DFT results

Task: estimate the PBEsol+SOC result for Li substituting for Pd in L12 TiPd3 (#221) (1 out of 24).
Answer: substitution energy 1.06 eV